## germanium [Fd3̄m, No. 227], under [210] uniaxial tensile stress
r2SCAN results
Cauchy stress at 15% tensile strain: 12.7 GPa
Cauchy stress at 17.5% tensile strain: 13.7 GPa
Cauchy stress at 20% tensile strain: 13.9 GPa
Cauchy stress at 22.5% tensile strain: 13.8 GPa
Cauchy stress at 25% tensile strain: 13.7 GPa
Cauchy stress at 27.5% tensile strain: 13.6 GPa

## titanium [P6₃/mmc, No. 194], under [21̄1̄0] uniaxial tensile stress
PBEsol results
remark: in r2SCAN the structure is unstable, or nearly so, even before it's strained; sensitive to the electronic smearing
Cauchy stress at 1% tensile strain: 1.15 GPa
Cauchy stress at 2.5% tensile strain: 2.55 GPa
Cauchy stress at 3.8% tensile strain: 3.23 GPa
Cauchy stress at 4.4% tensile strain: 3.42 GPa
Cauchy stress at 5% tensile strain: 3.50 GPa
Cauchy stress at 6.2% tensile strain: 3.51 GPa

## ruthenium monoaluminide [Pm3̄m, No. 221], strained along the (100) plane normal, no lateral cell relaxation
RPBE results
Cauchy stress at 1.2% tensile strain: 3.45 GPa
Cauchy stress at 3% tensile strain: 8.11 GPa
Cauchy stress at 6% tensile strain: 14.7 GPa
Cauchy stress at 9% tensile strain: 20.0 GPa
Cauchy stress at 12% tensile strain: 24.4 GPa
Cauchy stress at 15% tensile strain: 27.8 GPa

## gallium(III) nitride [P6₃mc, No. 186], ordered alloy with Sc substituting for 1 of 4 Ga atoms, hexagonal wurtzite, P3m1-symmetric Ga₃ScN₄ cell with no net charge, containing pure Sc (0001) atomic layers, stretched along [0001], free of lateral and shear stress
RPBE results
Cauchy stress at 13.8% tensile strain: 23.6 GPa
Cauchy stress at 15% tensile strain: 23.5 GPa
Cauchy stress at 16.2% tensile strain: 22.6 GPa
Cauchy stress at 17.5% tensile strain: 21.3 GPa

## nickel monoaluminide [Pm3̄m, No. 221], relaxed [100] tensile loading at a fixed hydrostatic pressure of 4 GPa, with the pressurized crystal as the stress and strain reference
RPBE results
Cauchy stress at 15% tensile strain: 8.32 GPa
Cauchy stress at 17.5% tensile strain: 9.51 GPa
Cauchy stress at 20% tensile strain: 10.6 GPa
Cauchy stress at 22.5% tensile strain: 11.8 GPa
Cauchy stress at 25% tensile strain: 13.5 GPa
Cauchy stress at 27.5% tensile strain: 15.6 GPa

## metallic rhodium [Fm3̄m, No. 225], under [100] uniaxial tensile stress
RPBE results
Cauchy stress at 1% tensile strain: 2.86 GPa
Cauchy stress at 2.5% tensile strain: 6.99 GPa
Cauchy stress at 5% tensile strain: 13.3 GPa
Cauchy stress at 7.5% tensile strain: 18.8 GPa
Cauchy stress at 10% tensile strain: 23.3 GPa

## elemental silicon [Fd3̄m, No. 227], ordered alloy with Mg substituting for 1 of 16 Si atoms, Si₁₅Mg (F4̄3m), uncharged cell, stretched in the [111] direction with all other strains free to relax
PBEsol results
remark: the structure may change to another form before the highest stress
Cauchy stress at 2.5% tensile strain: 1.72 GPa
Cauchy stress at 2.8% tensile strain: 2.06 GPa
Cauchy stress at 3.1% tensile strain: 2.39 GPa
Cauchy stress at 3.8% tensile strain: 3.11 GPa
Cauchy stress at 5% tensile strain: 4.52 GPa
Cauchy stress at 7.5% tensile strain: 7.28 GPa

## AlN [P63mc], wurtzite structure, in tension along [10-10], other stresses relaxed
r2SCAN results
Cauchy stress at 1% tensile strain: 3.51 GPa
Cauchy stress at 2.5% tensile strain: 8.71 GPa
Cauchy stress at 5% tensile strain: 17.1 GPa
Cauchy stress at 7.5% tensile strain: 25.0 GPa
Cauchy stress at 10% tensile strain: 32.1 GPa
Cauchy stress at 12.5% tensile strain: 38.3 GPa

## silicon dioxide [P3₁21, No. 152], α-quartz phase, tensile loading in the [21̄1̄0] direction, remaining stresses relaxed to zero
PBEsol results
Cauchy stress at 15% tensile strain: 17.0 GPa
Cauchy stress at 17.5% tensile strain: 20.7 GPa
Cauchy stress at 20% tensile strain: 24.4 GPa
Cauchy stress at 22.5% tensile strain: 28.0 GPa
Cauchy stress at 25% tensile strain: 31.8 GPa
Cauchy stress at 27.5% tensile strain: 35.3 GPa

## molybdenum [Im3̄m, No. 229], relaxed [111] tensile loading at a fixed hydrostatic pressure of 8 GPa, with the pressurized crystal as the stress and strain reference
r2SCAN results
Cauchy stress at 15% tensile strain: 27.7 GPa
Cauchy stress at 17.5% tensile strain: 30.8 GPa
Cauchy stress at 20% tensile strain: 33.4 GPa
Cauchy stress at 22.5% tensile strain: 35.2 GPa
Cauchy stress at 25% tensile strain: 35.5 GPa
Cauchy stress at 27.5% tensile strain: 34.5 GPa

## tantalum metal [Im3̄m, No. 229], under [110] uniaxial tensile stress
RPBE results
remark: past the first instability in r2SCAN
Cauchy stress at 40% tensile strain: 31.1 GPa

## ruthenium metal [P6₃/mmc, No. 194], strained along the (101̄0) plane normal, no lateral cell relaxation
PBEsol results
remark: past the first instability in r2SCAN
Cauchy stress at 15% tensile strain: 49.6 GPa
Cauchy stress at 18% tensile strain: 51.7 GPa
Cauchy stress at 21% tensile strain: 51.9 GPa
Cauchy stress at 24% tensile strain: 50.8 GPa